Calculated properties

HgYO₆I [P312, trigonal]
functional: PBEsol
formation energy per atom: -1.27 eV/atom

SnSb₂S₂Te₂ [R3m, rhombohedral], +1.6% uniaxial strain along [1-100]
functional: r²SCAN+rVV10
calculated electronic band gap: 0.00 eV

MoIr₂Zn intermetallic [Cmmm, orthorhombic]
functional: optB86b-vdW
electronic DOS in a window of about ±0.4 eV centered on the Fermi energy: 0.540 states/eV per atom

La₂ScAg intermetallic [P4mm, tetragonal]
functional: N12
volume: 28.1 Å^3/atom